DFT results

Ag2GeS3 in #9 / SOGGA (remark: doubtful: it includes the strain energy of another functional's geometry) / relative energy E_rel (reference: Imm2 ordering): -16.41 meV atom⁻¹